r²SCAN+rVV10 gives the ligand transfer F* + CH3COCl → Cl* + CH3COF, which hands Cl to a top Al atom (originally bonded to 3 O and 3 F) on F-terminated α-Al2O3(0001) (15.3 F/nm²) (surface unit cell of 1.37 nm²) (remark: the saddle covers only part of the step) a Bader charge of the reacting F atom in the activated complex of -0.91 e, a Bader charge of the reacting C atom in the activated complex of 1.26 e and a Bader charge of the reacting Cl atom in the activated complex of -0.65 e.